Calculated properties

formula; space group; method; remark; result
VN; I4/mmm; DFT (r2SCAN); -; "largest atom-resolved magnetic moment 1.05 μB; saturation magnetisation μ_0M_s 0.00 T; absolute DOS spin polarization at E_F 0.00 %; lowest energy among non-FM spin configurations, referenced to FM -94 meV per magnetic atom"
InAlNbSe5; C2; r2SCAN+rVV10; -; "largest atom-resolved magnetic moment 0.53 μB; saturation magnetisation μ_0M_s 0.00 T; lowest energy among non-FM spin configurations, referenced to FM -3 meV per magnetic atom"
Co2Al2S5; C2; DFT (r2SCAN); the magnetic order is undecided; "largest atom-resolved magnetic moment 2.37 μB; saturation magnetisation μ_0M_s 0.19 T; lowest energy among non-FM spin configurations, referenced to FM -89 meV per magnetic atom"
Cu5Cr2TiO8; C2/m; r2SCAN+U; the magnetic order is undecided; "largest atom-resolved magnetic moment 2.38 μB; saturation magnetisation μ_0M_s 0.00 T; lowest energy among non-FM spin configurations, referenced to FM -33 meV per magnetic atom"
TiCu2; I4/mmm; DFT (r2SCAN); -; "largest atom-resolved magnetic moment 0.51 μB; saturation magnetisation μ_0M_s 0.00 T; absolute DOS spin polarization at E_F 0.00 %; lowest energy among non-FM spin configurations, referenced to FM -13.3 meV per magnetic atom"
FePdPt; P3m1; DFT (r2SCAN); the magnetic order is undecided; "largest atom-resolved magnetic moment 3.28 μB; saturation magnetisation μ_0M_s 0.00 T; absolute DOS spin polarization at E_F 0.00 %; lowest energy among non-FM spin configurations, referenced to FM -2 meV per magnetic atom"
MnVSe3F; Cm; r2SCAN+rVV10; -; largest atom-resolved magnetic moment 3.47 μB
Cs2Ti2NbTe5; P-6m2; DFT (r2SCAN); the magnetic order is undecided; "largest atom-resolved magnetic moment 1.18 μB; saturation magnetisation μ_0M_s 0.00 T; absolute DOS spin polarization at E_F 0.00 %; lowest energy among non-FM spin configurations, referenced to FM -2 meV per magnetic atom"
HfWO4; I-4m2; DFT (r2SCAN); -; "largest atom-resolved magnetic moment 0.82 μB; saturation magnetisation μ_0M_s 0.00 T; absolute DOS spin polarization at E_F 0.00 %; lowest energy among non-FM spin configurations, referenced to FM -17 meV per magnetic atom"
Mn2IrPd2; Cmmm; DFT (r2SCAN); the magnetic order is undecided; "largest atom-resolved magnetic moment 3.85 μB; saturation magnetisation μ_0M_s 0.09 T; absolute DOS spin polarization at E_F 13 %; lowest energy among non-FM spin configurations, referenced to FM -211 meV per magnetic atom"
Lu8Cu4Mn3FeO20; Pm; r2SCAN+U; -; "largest atom-resolved magnetic moment 3.86 μB; saturation magnetisation μ_0M_s 0.00 T; lowest energy among non-FM spin configurations, referenced to FM -84 meV per magnetic atom"
Fe2PdSn; I4/mmm; DFT (r2SCAN); -; "largest atom-resolved magnetic moment 2.99 μB; saturation magnetisation μ_0M_s 1.10 T; absolute DOS spin polarization at E_F 37 %; lowest energy among non-FM spin configurations, referenced to FM 42 meV per magnetic atom"